| Crystal | Functional | Shortest Mo-Mo bond length at the adsorbate/surface interface [Å] | Minimum bond length from adsorbed-species carbon to surface molybdenum [Å] | Minimum bond length from adsorbed-species hydrogen to surface molybdenum [Å] | Minimum bond length from adsorbed-species chlorine to surface molybdenum [Å] | Minimum bond length from adsorbed-species oxygen to surface molybdenum [Å] | Mo–C bond length in the adsorbate [Å] |
|---|---|---|---|---|---|---|---|
| MoO2(C2H4)Cl/Mo(110) | rev-vdW-DF2 | 2.45 | 2.23 | 2.06 | 2.60 | 2.11 | 2.32 |